Ba2MgInZn2Ga4 (space group C222, orthorhombic) | DFT (PBEsol) | density of states within about 0.4 eV of the Fermi energy 0.392 states/eV per atom | Hill-averaged shear modulus GH 35.71 GPa | polycrystalline Young's modulus (Hill) 86.56 GPa | maximum phonon frequency at Γ (simulation cell) 243.1 cm⁻¹ | energy of mixing ΔE_mix (reference states: BaMgZnGa2 and BaInZnGa2, both in space group I-4m2) -11.22 meV/atom | Poisson's ratio νH in the Hill approximation 0.212
L12 CrNi3 | DFT (PBEsol) | density of states within about 0.4 eV of the Fermi energy 1.208 states/eV per atom | spin polarisation near the Fermi level 65.32 % | largest atomic spin magnetic moment 2.019 Bohr magnetons
IrRhPt10 (space group C2/m), +1.5% biaxial strain in the (001) plane | v2-sregTM | density of states within about 0.4 eV of the Fermi energy 1.515 states/eV per atom
ZnCd5O6 (space group R32) | DFT (PBEsol) | density of states within about 0.4 eV of the Fermi energy 0.210 states/eV per atom | maximum phonon frequency at Γ (simulation cell) 483.8 cm⁻¹
Ti2VC2Si (space group P63mc, hexagonal) | HSE06 hybrid DFT | density of states within about 0.4 eV of the Fermi energy 0.315 states/eV per atom
Al3Rh3NiPd2Zn3 (space group Imm2, orthorhombic) | DFT (PBEsol) | density of states within about 0.4 eV of the Fermi energy 0.388 states/eV per atom | maximum phonon frequency at Γ (simulation cell) 314.2 cm⁻¹
Ti10CdIn (space group C2/m, monoclinic), uniaxial strain ∥ [100]: -3% | HSE06 hybrid DFT | density of states within about 0.4 eV of the Fermi energy 0.859 states/eV per atom
Hf2ZrSnSe8 (space group C2/m) | r2SCAN meta-GGA | density of states within about 0.4 eV of the Fermi energy 0.166 states/eV per atom
CrW2Ni9 (space group P-3m1, trigonal) | OFR2 | density of states within about 0.4 eV of the Fermi energy 1.089 states/eV per atom | spin polarisation near the Fermi level 32.52 % | largest atomic spin magnetic moment 3.200 Bohr magnetons
ordered VS1.25Te0.75 (space group P3m1, trigonal) | rVV10 | density of states within about 0.4 eV of the Fermi energy 0.817 states/eV per atom | spin polarisation near the Fermi level 45.11 % | largest atomic spin magnetic moment 1.131 Bohr magnetons
AlCd (space group P-3m1, trigonal), superlattice with a 4 + 4 repeat | DFT (PBEsol) | density of states within about 0.4 eV of the Fermi energy 0.376 states/eV per atom
YScSeS (space group Cm, monoclinic) | r2SCAN meta-GGA | density of states within about 0.4 eV of the Fermi energy 0.305 states/eV per atom | maximum phonon frequency at Γ (simulation cell) 344.7 cm⁻¹ | energy of mixing ΔE_mix (reference states: Sc2SeS and Y2SeS, both in space group R3m) 17.42 meV/atom
ordered CoSi0.5Ge1.5 (space group Pn-3m, cubic) | DFT (PBEsol) | density of states within about 0.4 eV of the Fermi energy 0.469 states/eV per atom | maximum phonon frequency at Γ (simulation cell) 286.6 cm⁻¹ | energy of mixing ΔE_mix (reference states: CoSi2 and CoGe2, both in space group Fm-3m) 33.50 meV/atom
TiTe2 (space group Fd-3m, cubic) | vdW-DF2 | density of states within about 0.4 eV of the Fermi energy 0.663 states/eV per atom
MnVCo6Al4 (space group I4/mmm, tetragonal) | TASK (remark: doubtful) | density of states within about 0.4 eV of the Fermi energy 0.397 states/eV per atom | spin polarisation near the Fermi level 38.39 % | largest atomic spin magnetic moment 3.579 Bohr magnetons
bcc Au | AM05 | density of states within about 0.4 eV of the Fermi energy 0.275 states/eV per atom
Cd2SnSiBi4 (space group I-4) | DFT (PBEsol) | density of states within about 0.4 eV of the Fermi energy 0.152 states/eV per atom | Hill-averaged shear modulus GH 13.56 GPa | polycrystalline Young's modulus (Hill) 36.48 GPa | C11 51.31 GPa | C12 33.60 GPa | C13 33.35 GPa
Cd4Cu4As3P (space group I4mm), on the lattice of Mg4Cu4As3P | HSE06 hybrid DFT | density of states within about 0.4 eV of the Fermi energy 0.181 states/eV per atom
LiAu (space group P4/nmm, tetragonal), superlattice with a 2 + 2 repeat | SCAN | density of states within about 0.4 eV of the Fermi energy 0.166 states/eV per atom
Al2Sn2Se3S (space group Fmm2) | HSE06 hybrid DFT | density of states within about 0.4 eV of the Fermi energy 0.238 states/eV per atom
HfW2TiO8 (space group Imm2) | DFT-LDA | density of states within about 0.4 eV of the Fermi energy 0.424 states/eV per atom
rocksalt NbN | TM | density of states within about 0.4 eV of the Fermi energy 0.452 states/eV per atom
Hf2TiRh3Ni2B (space group Amm2, orthorhombic) | DFT (PBEsol) | density of states within about 0.4 eV of the Fermi energy 0.472 states/eV per atom | Hill-averaged shear modulus GH 105.1 GPa | polycrystalline Young's modulus (Hill) 272.1 GPa | maximum phonon frequency at Γ (simulation cell) 515.3 cm⁻¹ | energy of mixing ΔE_mix (reference states: Hf3Rh3Ni2B and Ti3Rh3Ni2B, both in space group P-62m) 12.92 meV/atom | Poisson's ratio νH in the Hill approximation 0.294
Fe2As2O7 (space group C2/m, monoclinic) | mTASK | density of states within about 0.4 eV of the Fermi energy 0.142 states/eV per atom | spin polarisation near the Fermi level -92.38 % | largest atomic spin magnetic moment 3.793 Bohr magnetons